[DFT-PBE] tetragonal InSc3N4 (space group I4/mmm): bulk modulus = 188 GPa
[PET-OMat-S+D3(BJ) (machine-learned potential)] monoclinic W4SSe6Te (space group Cm): bulk modulus = 55 GPa